Computed values

The (100) surface of Zr6MoAg (C2/m) (7.0 Å film) was studied in r2SCAN meta-GGA, where its near-Fermi-level density of states (DOS, window half-width ≈ 0.2 eV) equals 1.078 states/eV per atom.

MoPAs (C2/m) was studied in r2SCAN meta-GGA, where its near-Fermi-level density of states (DOS, window half-width ≈ 0.2 eV) equals 0.230 states/eV per atom.